[RPBE//r2SCAN+rVV10] (2×1) Si(100) with one fluorine atom chemisorbed on each atom of the surface dimers, etch step (*Si)2(*SiF)SiF + HF(g) → (*Si)(*SiF)SiF2 + *SiH (HF breaking the Si-Si back bond; doped with P; P in place of a subsurface Si, two bonds from the site), 1.18 nm² slab model (remark: not checked against measurements; a state is metallic, and so sensitive to the k-mesh): adsorption energy before reaction (negative if bound) = -0.01 eV, reaction energy (from the separated reactants to the product, at the best site found) = -0.28 eV
[HSE06-D3(BJ)//r2SCAN+rVV10] bare Si(001)-2×1 surface, reaction Si3H8(g) → SiH(SiH3)2* + H* (dissociative adsorption) at neighbouring atoms of two dimers in one row (bare Ge and bare Ge), lateral cell area of 2.36 nm² (remark: not checked against measurements): adsorption energy before reaction (negative if bound) = -0.96 eV